Computed values

We ran r²SCAN on hexagonal Pt₃Ta₄ in P6/mmm, #191 and found that its volume per atom is 16.8 A^3/atom.
When rhombohedral ZnRbK₃P₂ in R3m, #160 is calculated with PET-MAD-S 1.6 (machine-learned potential) (remark: without LO-TO splitting), the highest phonon wavenumber at q = 0 (without LO–TO splitting) is 422 1/cm.
We ran rev-vdW-DF2 on skippenite (Bi2Se2Te) in R-3m (+4.5% biaxial strain in the (11-20) plane, other dimensions held) and found that its CBM effective mass is 0.13 m_0.
We ran r2SCAN+SOC on monoclinic Al₃Cu₂CoTaScLi in Pm, #6 and found that its mean density of states in a window of roughly ±0.2 eV centred on EF is 0.651 states/eV per atom.
When tetragonal Nb₂V₂TaSi₁₀ in I4/mmm, #139 is calculated with MACE-MPA-0 (machine-learned potential), the E_form is -0.44 eV atom⁻¹.
We ran LDA on monoclinic Sr₂Si₃O₈ in C2/m, #12 (remark: doubtful: it includes the strain energy of another functional's geometry) and found that its E_form is -3.21 eV atom⁻¹.
We ran vdW-DF-cx on Ta8Nb3 in C2/m (-3% biaxial strain in the (001) plane) and found that its mean density of states in a window of roughly ±0.4 eV centred on EF is 1.328 states/eV per atom.
We ran GGA-PBEsol on monoclinic ordered AuBSTe₀.₅Se₀.₅ in C2, #5 (remark: doubtful: the gap is so narrow that the bands may be inverted) and found that its orientationally averaged effective hole mass (harmonic average) is 0.517 m_0.
When hexagonal PdTiGe in P6̄2m, #189 (+2.4% strain along the [0001] axis, no transverse cell relaxation) is calculated with r2SCAN+SOC, the mean density of states in a window of roughly ±0.2 eV centred on EF is 0.535 states/eV per atom, the ΔE vs. the undeformed cell is 5.879 meV atom⁻¹ and the uniaxial normal stress (compression negative) is 4.717 GPa.
When trigonal Mo₂NbSe₄Te₂ in P3m1, #156 is calculated with rev-vdW-DF2, the mean density of states in a window of roughly ±0.2 eV centred on EF is 0.435 states/eV per atom, the spin polarization P close to the Fermi level is -7.66 % and the maximum spin magnetic moment on a single atom is 0.252 μ_B.
We ran HSE on tetragonal LiAlSe₂ (lithium aluminum diselenide) in I4̄2d, #122 (uniaxial strain ∥ [100]: -1.6%) and found that its lattice parameter c is 10.86 angstrom, its calculated density is 3.461 g/cm³, its average nearest-neighbor distance is 2.430 angstrom, its d_min(Li–first shell) is 2.544 angstrom, its longest Li–neighbour distance in the first coordination sphere is 2.545 angstrom and its avg. transverse strain εT is 0.541 %.
We ran r2SCAN+D3(BJ) on orthorhombic C₃H₅Br₅NNb in Pna2₁, #33 and found that its calculated bandgap is 1.98 eV.
We ran MACE-MPA-0 (machine-learned potential) on orthorhombic Zr₄Ca₄O₁₁ in Amm2, #38 (remark: without LO-TO splitting) and found that its highest phonon wavenumber at q = 0 (without LO–TO splitting) is 646 1/cm.
We ran LDA on triclinic C₁₄H₁₂O₈S₄ in P1̄, #2 (uniaxial strain ∥ [001]: +1%) and found that its calculated bandgap is 0.69 eV.
When La2W2C3 in C2/m is calculated with optPBE-vdW, the volume per atom is 16.7 A^3/atom.
We ran BLYP on tetragonal PdAu₅ in P4/mmm, #123 and found that its E_form is -0.04 eV atom⁻¹.
When Sc4CoGa3 in Pmm2 is calculated with r²SCAN, the volume per atom is 18.6 A^3/atom.
We ran GGA-PBEsol on monoclinic Al₅PtCo₂Ni₂ in C2/m, #12 (using the Ir₂Co₂PtAl₅ cell parameters) and found that its calculated bandgap is 0.00 eV.
When trigonal AlFeV₇Ta₃ in P3m1, #156 is calculated with SevenNet-0 (machine-learned potential), the C44 is 41.91 GPa, the Poisson's ratio (Hill) is 0.407, the polycrystalline longitudinal sound velocity is 5.388 km s⁻¹, the S-wave velocity of the polycrystalline material is 2.134 km s⁻¹ and the Debye temperature from elastic constants is 293.6 K.
We ran HSE06+D3(BJ) on C32H34N2O2S2 in P-1 (at 1.5 GPa) (remark: doubtful: the cell isn't fully relaxed) and found that its calculated bandgap is 1.29 eV.
When orthorhombic PbCu₂Se₂Te in Imm2, #44 is calculated with PET-MAD-S 1.6 (machine-learned potential), the isotropic shear modulus μ (Hill approximation) is 12.53 GPa, the E_VRH is 34.84 GPa, the Poisson's ratio (Hill) is 0.390, the polycrystalline longitudinal sound velocity is 3.250 km s⁻¹, the S-wave velocity of the polycrystalline material is 1.379 km s⁻¹ and the Debye temperature from elastic constants is 156.6 K.
When rhombohedral CdH₁₂TeO₉ in R3, #146 (at a pressure of 3 GPa) is calculated with HSE, the a-axis length is 9.097 angstrom, the lattice parameter c is 8.639 angstrom, the calculated density is 3.187 g/cm³ and the average nearest-neighbor distance is 1.161 angstrom.
When monoclinic ordered In₀.₅Al₀.₅P₀.₅As₀.₅ in Cm, #8 is calculated with GGA-PBEsol, the volume per atom is 24.1 A^3/atom.
We ran r²SCAN on CdZr3C2 in P63/mmc and found that its E_form is -0.83 eV atom⁻¹.